Simulation summary

At the r2SCAN meta-GGA level, 119Sn Mössbauer spectroscopy of SnCrO4 (I-4m2) shows an isomer shift against CaSnO3 or SnO2 (Sn) of 0.10 mm/s, a quadrupole splitting (Sn) of -0.88 mm/s, a field gradient Vzz (Sn) of 10.6 ×10²¹ V/m² and a field gradient's asymmetry (Sn) of 0.00. At the r2SCAN+rVV10 level, 119Sn Mössbauer spectroscopy of Sn2TiSe6 (C2/m) shows an isomer shift against CaSnO3 or SnO2 (Sn) of 1.36 mm/s, a quadrupole splitting (Sn) of -0.31 mm/s, a field gradient Vzz (Sn) of 3.70 ×10²¹ V/m² and a field gradient's asymmetry (Sn) of 0.19. At the r2SCAN+rVV10 level, the 119Sn Mössbauer spectrum of CsZnSnBr5 (C2/c) shows an isomer shift against CaSnO3 or SnO2 (Sn) of 4.21 mm/s, a quadrupole splitting (Sn) of 0.89 mm/s, a field gradient Vzz (Sn) of -10.7 ×10²¹ V/m² and a field gradient's asymmetry (Sn) of 0.24. According to r2SCAN+rVV10, 119Sn Mössbauer spectroscopy of SnIn2MnI6 (R3) has an isomer shift against CaSnO3 or SnO2 (Sn) of 3.98 mm/s, a quadrupole splitting (Sn) of -0.07 mm/s, a field gradient Vzz (Sn) of 0.80 ×10²¹ V/m² and a field gradient's asymmetry (Sn) of 0.26. At the r2SCAN+rVV10 level, the 119Sn Mössbauer spectrum of Cs2BaSn2Se4 (C2/m) shows an isomer shift against CaSnO3 or SnO2 (Sn) of 2.90 mm/s, a quadrupole splitting (Sn) of 1.03 mm/s, a field gradient Vzz (Sn) of -12.3 ×10²¹ V/m² and a field gradient's asymmetry (Sn) of 0.15. According to r2SCAN meta-GGA, 119Sn Mössbauer spectroscopy of SnZr3C2 (P63/mmc) has an isomer shift against CaSnO3 or SnO2 (Sn) of 2.08 mm/s, a quadrupole splitting (Sn) of 2.60 mm/s, a field gradient Vzz (Sn) of -31.3 ×10²¹ V/m² and a field gradient's asymmetry (Sn) of 0.00. According to r2SCAN+rVV10, 119Sn Mössbauer spectroscopy of SnBi2S4 (C2/m) has an isomer shift against CaSnO3 or SnO2 (Sn) of 3.92 mm/s, a quadrupole splitting (Sn) of -0.38 mm/s, a field gradient Vzz (Sn) of 4.37 ×10²¹ V/m² and a field gradient's asymmetry (Sn) of 0.61. At the r2SCAN meta-GGA level, 119Sn Mössbauer spectroscopy of SnNi4 (Imma) shows an isomer shift against CaSnO3 or SnO2 (Sn) of 1.31 mm/s, a quadrupole splitting (Sn) of -0.44 mm/s, a field gradient Vzz (Sn) of 4.71 ×10²¹ V/m² and a field gradient's asymmetry (Sn) of 0.91. At the r2SCAN meta-GGA level, the 119Sn Mössbauer spectrum of Ba3LaSn2O9 (P-3m1) shows an isomer shift against CaSnO3 or SnO2 (Sn) of 0.15 mm/s, a quadrupole splitting (Sn) of -0.20 mm/s, a field gradient Vzz (Sn) of 2.47 ×10²¹ V/m² and a field gradient's asymmetry (Sn) of 0.00. According to r2SCAN meta-GGA, 119Sn Mössbauer spectroscopy of SnZn3Nb12 (Pmmm) has an isomer shift against CaSnO3 or SnO2 (Sn) of 1.44 mm/s, a quadrupole splitting (Sn) of -0.14 mm/s, a field gradient Vzz (Sn) of 1.51 ×10²¹ V/m² and a field gradient's asymmetry (Sn) of 0.74. At the r2SCAN+rVV10 level, the 119Sn Mössbauer spectrum of Y6SnSi2Te3 (C2/m) shows an isomer shift against CaSnO3 or SnO2 (Sn) of 1.93 mm/s, a quadrupole splitting (Sn) of -0.32 mm/s, a field gradient Vzz (Sn) of 3.80 ×10²¹ V/m² and a field gradient's asymmetry (Sn) of 0.34. According to r2SCAN meta-GGA, 119Sn Mössbauer spectroscopy of SnTaY (P4/nmm) has an isomer shift against CaSnO3 or SnO2 (Sn) of 1.64 mm/s, a quadrupole splitting (Sn) of 0.09 mm/s, a field gradient Vzz (Sn) of -1.06 ×10²¹ V/m² and a field gradient's asymmetry (Sn) of 0.00. At the r2SCAN meta-GGA level, 119Sn Mössbauer spectroscopy of SnZnRh (P4/nmm) shows an isomer shift against CaSnO3 or SnO2 (Sn) of 1.86 mm/s, a quadrupole splitting (Sn) of -0.07 mm/s, a field gradient Vzz (Sn) of 0.80 ×10²¹ V/m² and a field gradient's asymmetry (Sn) of 0.00. According to r2SCAN meta-GGA, 119Sn Mössbauer spectroscopy of dicalcium stannate (Ca2SnO4) (Pccn) has an isomer shift against CaSnO3 or SnO2 (Sn) of 0.10 mm/s, a quadrupole splitting (Sn) of 0.74 mm/s, a field gradient Vzz (Sn) of -8.53 ×10²¹ V/m² and a field gradient's asymmetry (Sn) of 0.49. According to r2SCAN meta-GGA, 119Sn Mössbauer spectroscopy of SnAu2Ca8 (C2/m) has an isomer shift against CaSnO3 or SnO2 (Sn) of 1.87 mm/s, a quadrupole splitting (Sn) of -0.79 mm/s, a field gradient Vzz (Sn) of 8.92 ×10²¹ V/m² and a field gradient's asymmetry (Sn) of 0.68. At the r2SCAN meta-GGA level, 119Sn Mössbauer spectroscopy of SnPd2RuSc4 (R-3m) shows an isomer shift against CaSnO3 or SnO2 (Sn) of 1.90 mm/s, a quadrupole splitting (Sn) of 0.01 mm/s, a field gradient Vzz (Sn) of -0.086 ×10²¹ V/m² and a field gradient's asymmetry (Sn) of 0.00. According to r2SCAN+rVV10, 119Sn Mössbauer spectroscopy of SnRb2Sb2Se6 (P-3) has an isomer shift against CaSnO3 or SnO2 (Sn) of 1.42 mm/s, a quadrupole splitting (Sn) of 0.10 mm/s, a field gradient Vzz (Sn) of -1.24 ×10²¹ V/m² and a field gradient's asymmetry (Sn) of 0.00. At the r2SCAN meta-GGA level, 119Sn Mössbauer spectroscopy of SnGa3Rh4Sr2 (P-4m2) shows an isomer shift against CaSnO3 or SnO2 (Sn) of 1.77 mm/s, a quadrupole splitting (Sn) of 0.62 mm/s, a field gradient Vzz (Sn) of -7.45 ×10²¹ V/m² and a field gradient's asymmetry (Sn) of 0.00. According to r2SCAN+rVV10, 119Sn Mössbauer spectroscopy of SnEuP (P4/nmm) has an isomer shift against CaSnO3 or SnO2 (Sn) of 2.23 mm/s, a quadrupole splitting (Sn) of 0.96 mm/s, a field gradient Vzz (Sn) of -11.6 ×10²¹ V/m² and a field gradient's asymmetry (Sn) of 0.00. At the r2SCAN meta-GGA level, the 119Sn Mössbauer spectrum of LaCu2SnSb (P4/nmm) shows an isomer shift against CaSnO3 or SnO2 (Sn) of 1.92 mm/s, a quadrupole splitting (Sn) of 1.57 mm/s, a field gradient Vzz (Sn) of -18.9 ×10²¹ V/m² and a field gradient's asymmetry (Sn) of 0.00. At the r2SCAN meta-GGA level, 119Sn Mössbauer spectroscopy of SnIn3Ag (Fmmm) shows an isomer shift against CaSnO3 or SnO2 (Sn) of 2.83 mm/s and a quadrupole splitting (Sn) of -0.03 mm/s. At the r2SCAN meta-GGA level, 119Sn Mössbauer spectroscopy of SnPd2Y2 (Immm) shows an isomer shift against CaSnO3 or SnO2 (Sn) of 1.56 mm/s, a quadrupole splitting (Sn) of 0.17 mm/s, a field gradient Vzz (Sn) of -1.85 ×10²¹ V/m² and a field gradient's asymmetry (Sn) of 0.84. At the r2SCAN meta-GGA level, 119Sn Mössbauer spectroscopy of SnGaInMg (F-43m) shows an isomer shift against CaSnO3 or SnO2 (Sn) of 2.64 mm/s and a quadrupole splitting (Sn) of 0.00 mm/s. At the r2SCAN meta-GGA level, 119Sn Mössbauer spectroscopy of Sn2ZrBa3O9 (P-3m1) shows an isomer shift against CaSnO3 or SnO2 (Sn) of 0.06 mm/s, a quadrupole splitting (Sn) of -0.02 mm/s, a field gradient Vzz (Sn) of 0.23 ×10²¹ V/m² and a field gradient's asymmetry (Sn) of 0.00.